Simulation summary

With DFT-PBEsol, we obtain for tetragonal AsFNa$_2$Sr (P4/mmm, #123) (remark: doubtful: two programs disagree under PBEsol) a lowest zone-centre optic mode frequency (negative when imaginary) of 57.71 cm-1.
With DFT-PBEsol, we obtain for trigonal Mg$_6$S$_5$Se (P$\bar{3}$m1, #164) (remark: without LO-TO splitting) a highest optical phonon frequency at Γ of 385 cm-1.